Calculated properties

r2SCAN+rVV10 predicts that a single Co atom on free-standing graphene with a mono-H-terminated divacancy (4 rim atoms, one H each) (at its adsorption site) (remark: this method missed its lab check) has a distance from the sheet's mid-plane of 1.53 Å.

r2SCAN+rVV10 gives individual Cd atom on a substrate-free, vacancy-free h-BN single layer (at its adsorption site) (remark: this method missed its lab check) a distance from the sheet's mid-plane of 3.32 Å.

r2SCAN+rVV10 predicts that one Sc atom on free-standing graphene with a divacancy (where it lands) (remark: this method missed its lab check) has a distance from the sheet's mid-plane of 1.14 Å.

r2SCAN+rVV10 predicts that one Y atom on free-standing graphene with a Stone-Wales defect (where it lands) (remark: this method missed its lab check; the atom heals the defect) has a distance from the sheet's mid-plane of 2.12 Å.

r2SCAN+rVV10 gives one Mo atom on free-standing monolayer 1T-PtS2 with two S vacancies, one in each face and as close as they can be (at the transition state for passing through) a distance from the sheet's mid-plane of 0.30 Å, a Bader charge on the Mo atom of 1.28 e, a Hirshfeld atomic spin moment, Mo of 0.66 Bohr magnetons, a total spin moment M_tot of 0 Bohr magnetons, a minimum Mo–S distance of 2.31 Å and a minimum Mo–Pt distance of 2.31 Å.

r2SCAN+rVV10 predicts that one manganese atom on free-standing monolayer 1H-MoSe₂ with one molybdenum vacancy (at its adsorption site) (remark: this method missed its lab check) has a distance from the sheet's mid-plane of 0.00 Å.

r2SCAN+rVV10 gives single Ga atom on freestanding 1H-WS₂ monolayer with an S divacancy formed by removing the top and bottom S atoms of one column (at its adsorption site) (remark: this method missed its lab check) a distance from the sheet's mid-plane of 2.71 Å.

r2SCAN+rVV10 predicts that one Ni atom on free-standing pristine monolayer GaSe (where it lands) (remark: this method missed its lab check) has a distance from the sheet's mid-plane of 2.00 Å.

r2SCAN+rVV10 gives single Pb atom on defective monolayer h-BN (free-standing, 4-atom vacancy: one B and its three first neighbours) (at the highest point of the minimum-energy path through the sheet) (remark: the path didn't fully converge) a distance from the sheet's mid-plane of 0.00 Å, a Bader charge on the Pb atom of 0.18 e, a Hirshfeld atomic spin moment, Pb of 0.00 Bohr magnetons, a total spin moment M_tot of 0 Bohr magnetons, a minimum Pb–B distance of 2.46 Å and a sheet distortion energy (E_dist) of 0.76 eV.

r2SCAN+rVV10 predicts that one hafnium adatom on unsupported graphene with a 555–777 reconstructed divacancy (at the highest point of the minimum-energy path through the sheet) has a distance from the sheet's mid-plane of 0.40 Å, a Bader charge on the Hf atom of 2.06 e, a minimum Hf–C distance of 1.98 Å and a sheet distortion energy (E_dist) of 9.85 eV.

r2SCAN+rVV10 gives one Ga atom on free-standing monolayer 1H-MoS2 with one Mo vacancy (where it lands) (remark: this method missed its lab check) a distance from the sheet's mid-plane of 0.00 Å.

r2SCAN+rVV10 predicts that isolated Zn atom on suspended pristine graphene (at its adsorption site) (remark: this method missed its lab check) has a distance from the sheet's mid-plane of 3.27 Å.

r2SCAN+rVV10 gives Y single atom on free-standing 1L h-BN with a four-atom vacancy cluster (one N plus three neighbours) terminated by 6 H, one per rim atom (most stable binding configuration) a distance from the sheet's mid-plane of 2.04 Å, a Bader charge on the Y atom of 0.47 e, a Hirshfeld atomic spin moment, Y of 0.55 Bohr magnetons, a total spin moment M_tot of 1 Bohr magnetons, a minimum Y–N distance of 2.56 Å and a minimum Y–B distance of 2.68 Å.

r2SCAN+rVV10 predicts that a single Cu adatom on free-standing pristine monolayer 1H-MoS₂ under 4% biaxial tensile strain (at its adsorption site) (remark: this method missed its lab check) has a distance from the sheet's mid-plane of 2.60 Å.

r2SCAN+rVV10 predicts that single Ir atom on freestanding pristine monolayer 1H-WSe₂ (most stable binding configuration) has a distance from the sheet's mid-plane of 1.31 Å, a Bader charge on the Ir atom of -0.43 e, a Hirshfeld atomic spin moment, Ir of 0.29 Bohr magnetons, a total spin moment M_tot of 1 Bohr magnetons, a minimum Ir–W distance of 2.25 Å and a minimum Ir–Se distance of 2.35 Å.

r2SCAN+rVV10 gives single W atom on freestanding pristine monolayer 1H-WSe₂ (most stable binding configuration) (remark: a lower state that displaces an atom of the sheet isn't counted) a distance from the sheet's mid-plane of 0.00 Å, a Bader charge on the W atom of 0.96 e, a Hirshfeld atomic spin moment, W of 0.00 Bohr magnetons, a total spin moment M_tot of 0 Bohr magnetons, a minimum W–Se distance of 2.49 Å and a smallest W···W distance of 2.54 Å.

r2SCAN+rVV10 predicts that one W atom on free-standing monolayer 1H-MoS2 with a 21.8° tilt boundary of pentagons and heptagons, with Mo-Mo bonds (at the transition state for passing through) has a distance from the sheet's mid-plane of 0.91 Å, a Bader charge on the W atom of 0.86 e, a minimum W–S distance of 2.41 Å, a minimum W–Mo distance of 2.46 Å and a sheet distortion energy (E_dist) of 1.74 eV.

rev-vdW-DF2 predicts that one Ru atom on free-standing pristine monolayer 1H-NbS2 (where it lands) (remark: the same calculation in r2SCAN+rVV10 missed its lab check) has a distance from the sheet's mid-plane of 1.80 Å.

r2SCAN+rVV10 gives one Na atom on free-standing monolayer h-BN with a six-atom hole (one ring) (where it lands) (remark: this method missed its lab check) a distance from the sheet's mid-plane of 0.00 Å.

r2SCAN+rVV10 predicts that single Mn atom on defective monolayer h-BN (free-standing, 4-atom vacancy: one B and its three first neighbours) (at its adsorption site) (remark: this method missed its lab check) has a distance from the sheet's mid-plane of 0.00 Å.

r2SCAN+rVV10 predicts that one Ir adatom on free-standing monolayer h-BN with a four-atom hole (one N and its three neighbours) whose 6 rim atoms are replaced by O (at the highest point of the minimum-energy path through the sheet) has a distance from the sheet's mid-plane of 0.13 Å, a Bader charge on the Ir atom of 0.04 e, a Hirshfeld atomic spin moment, Ir of 0.98 Bohr magnetons, a total spin moment M_tot of 1 Bohr magnetons, a minimum Ir–O distance of 2.25 Å and a sheet distortion energy (E_dist) of 0.16 eV.

rev-vdW-DF2 predicts that single Au atom on freestanding 1H-NbS₂ monolayer with an S divacancy formed by removing the top and bottom S atoms of one column (at its adsorption site) (remark: the same calculation in r2SCAN+rVV10 missed its lab check) has a distance from the sheet's mid-plane of 1.62 Å.

r2SCAN+rVV10 gives single Rh atom on freestanding 1H-MoSe₂ monolayer with an Se divacancy formed by removing the top and bottom Se atoms of one column (at its adsorption site) (remark: this method missed its lab check) a distance from the sheet's mid-plane of 1.90 Å.

r2SCAN+rVV10 predicts that one Ar atom on free-standing graphene with a divacancy whose 4 rim atoms are replaced by O (at the transition state for passing through) has a distance from the midplane of the sheet of 0.00 Å, a lateral distance d_lat to the centre of the defect of 0.02 Å, an Ar Bader charge of 0.01 e, a nearest-neighbor distance from guest Ar to sheet O of 2.36 Å, a nearest-neighbor distance from guest Ar to sheet C of 2.70 Å and a hole enlargement (displacement away from the guest in the sheet plane, averaged over the nearest atoms) of 0.15 Å.